DFT results

## AuCuNiSn (Pmm2, #25)
DFT-PBE results
remark: doubtful: it includes the strain energy of another functional's geometry
formation energy: 0.00 eV/atom

## scandium niobate (ScNbO4) (Cmmm, #65)
DFT-PBE results
formation energy: -3.06 eV/atom

## GaInAsSb (R3m, #160)
PET-OMat-S (machine-learned potential) results
formation energy: -0.20 eV/atom

## Ag3Cu3Sn2 (P-6m2)
r²SCAN+rVV10 results
remark: doubtful: it includes the strain energy of another functional's geometry
formation energy: 0.09 eV/atom

## Pt2AuAg (P2/m, #10)
MACE-MPA-0 (machine-learned potential) results
formation energy: -0.02 eV/atom

## CsCl-type SiRu (Pm-3m, #221)
PET-OMat-S (machine-learned potential) results
formation energy: -0.62 eV/atom
lab value: SiRu (phase not stated): formation enthalpy -67 kJ/mol, or -0.347 eV/atom (298 K)

## V3WS4Se4 (P-6m2, #187)
MACE-MPA-0 (machine-learned potential) results
remark: doubtful: it includes the strain energy of another functional's geometry
formation energy: -0.74 eV/atom

## RuCu (P-6m2, #187)
DFT-PBEsol results
formation energy: 0.34 eV/atom

## trirutile cobalt antimonate
PBE+U results
formation energy: -1.81 eV/atom

## CdMnTe2 (Pmn21, #31)
MACE-MPA-0 (machine-learned potential) results
remark: not the ground state
formation energy: -0.32 eV/atom

## Cu2CoGa (Fm-3m)
DFT-PBEsol results
formation energy: 0.02 eV/atom

## TaAlCSi (R3m, #160)
DFT-PBE results
formation energy: -0.20 eV/atom

## In8TeS3Se4 (P3m1, #156)
r²SCAN+D3(BJ) results
formation energy: -0.65 eV/atom

## copper monoselenide (CuSe) (P63/mmc, #194), starting model isostructural with NiAs
DFT-PBE results
formation energy: -0.06 eV/atom
lab value: CuSe (α, P63/mmc): formation enthalpy -39.5 kJ/mol, or -0.205 eV/atom (298.15 K, direct synthesis calorimetry)

## Li2SbNbO6 (P4/m)
DFT-PBEsol results
formation energy: -2.11 eV/atom

## CaTi2Pb2 (P4/nmm, #129)
DFT-PBE results
remark: doubtful: it includes the strain energy of another functional's geometry
formation energy: 0.16 eV/atom